DFT results

| Formula | System | Method | Remark | Shortest S_ads–Ti_surf bond distance [Å] |
|---|---|---|---|---|
| atomic S adsorbed on TiN(111), with a full layer of NH in the places of the next N | adsorbate loading of 1.08 per nm² | rev-vdW-DF2 | an idealized termination; a bond of the surface opens | 2.13 |